According to r²SCAN+rVV10, tetragonal Co2B(211)/hexagonal WS2(0001) has a smallest cross-interface atomic separation of 2.17 Å and an interface dipole Δ of 0.42 eV.

According to r²SCAN+rVV10, P6/mmm TaB2(10-11) on P-3m1 La2O3(01-11) has a smallest cross-interface atomic separation of 1.47 Å and an interface dipole Δ of 1.86 eV.

At the HSE06 hybrid DFT level, substitutional B on the Si site at the C49-TiSi2(021)/Si(110) interface (1.19×10¹⁴ per cm²) (remark: an idealized interface; the same calculation in r2SCAN failed its lab check) shows an n-type Schottky barrier height of 0.91 eV and a hole barrier height of 0.24 eV.

At the r²SCAN+rVV10 level, the tetragonal zirconia-structured ZrO2(001)–Ag(111) interface shows an interlayer distance at the interface of 2.36 Å.

At the r2SCAN meta-GGA level, the Zr0.1Si0.9O2/GaN interface (remark: a learned potential made the glass) shows an insulator density of 2.468 g/cm^3 and an electronic dielectric constant of the gate insulator of 2.275.

According to r²SCAN+rVV10, the baddeleyite-structured HfO2(−111)–Pb(001) interface has an interlayer distance at the interface of 2.39 Å.

At the r2SCAN meta-GGA level, CdNb on amorphous ZrO2 (remark: a learned potential made the glass; this method failed a lab check: effective work function on HfO₂) shows an effective work function of 3.866 eV.

At the r²SCAN+rVV10 level, the CoSi2(111)–Cr(110) interface shows an interlayer distance at the interface of 1.97 Å.

According to r²SCAN+rVV10, Fd-3m YPt2(100) on Pnma Sr2Sn(001) (remark: this method failed a lab check: work of separation) has a work of separation of 1.93 J/m^2.

At the r²SCAN+rVV10 level, single-layer BiOI supported on Mg(0001) shows an unrelaxed work of separation W_sep of 0.252 J/m^2, an equilibrium interlayer distance d_eq of 3.522 Å, a work function Φ of the contact of 3.901 eV and a ΔE_vac on adding the sheet of 0.308 eV.

According to HSE06 + spin-orbit coupling, Ge/Ge0.625Si0.375, (001) orientation, at the in-plane lattice constant of Si0.25Ge0.75 has a conduction band offset (second layer relative to the first layer) of -0.172 eV, a valence band offset (first layer relative to the second layer) of 0.337 eV, a calculated E_g(first layer) of 0.704 eV and a calculated E_g(second layer) of 0.869 eV.

At the r²SCAN+rVV10 level, the α-silicon nitride-structured Si3N4(10−10)–TiN(001) interface shows an interlayer distance at the interface of 1.78 Å.